[r2SCAN meta-GGA] amorphous Ga2O3, Ga atom (neighbours O at 1.84, 1.85, 1.89 and 1.91 Å; nearest metal Ga at 3.11 Å; 3.72 Å from the defect) at an O vacancy holding one H (charge 0; as H on metal; the missing O was bonded to 3 Ga; nearest metals Ga at 1.8 Å, Ga at 2.2 Å, Ga at 2.2 Å, Ga at 3.0 Å and Ga at 3.2 Å) (remark: not checked against measurements; a learned potential made the glass; this method's Ga and In couplings were 30 to 70% too small in two measured radicals; the isotropic part lacks core polarization; this form is never the stable one in HSE06): Fermi contact term of the ⁶⁹Ga nucleus = 56.6 MHz, principal ⁶⁹Ga hyperfine coupling constant of smallest magnitude = 55.4 MHz, principal ⁶⁹Ga hyperfine coupling constant of intermediate magnitude = 55.9 MHz, ⁶⁹Ga HFC tensor principal value of greatest magnitude = 58.5 MHz
[r2SCAN meta-GGA] amorphous InGaZnO4 (cooled at 3 K/ps), Ga atom (neighbours O at 1.81, 1.83, 1.86 and 1.89 Å; nearest metal Zn at 2.68 Å; 3.72 Å from the defect) at an O vacancy (charge +1; the missing O was bonded to 2 Ga and 1 Zn; nearest metals Ga at 1.8 Å, Zn at 2.0 Å, Ga at 2.6 Å, Ga at 3.0 Å and Zn at 3.5 Å) (remark: not checked against measurements; a learned potential made the glass; this method's Ga and In couplings were 30 to 70% too small in two measured radicals; the isotropic part lacks core polarization; this form is never the stable one in HSE06): Fermi contact term of the ⁶⁹Ga nucleus = 65.8 MHz, principal ⁶⁹Ga hyperfine coupling constant of smallest magnitude = 63.6 MHz, principal ⁶⁹Ga hyperfine coupling constant of intermediate magnitude = 64.3 MHz, ⁶⁹Ga HFC tensor principal value of greatest magnitude = 69.4 MHz